Simulation summary

[rev-vdW-DF2] a-SiO2 (4.1 OH/nm²), band of the C-C stretch of CH3 bonded to C (mixed with the N-C stretch of CH3 bonded to N; N-C stretch of CH2 bonded to C and N; the higher in wavenumber of 2 such; one mode per cell) at the reacting site after the step O-H* + (O)2Hf(NEtMe)2* → (O)3Hf(NEtMe)* + HNEtMe (earlier: Hf(NEtMe)4 binds at O-H and loses NEtMe as HNEtMe, then the grafted group loses NEtMe as HNEtMe to another O-H), 1.5 nm² supercell (remark: not checked against measurements; one small patch, and a learned potential made the glass; the product may have lower forms): out-of-plane IR intensity per cell = 54 km/mol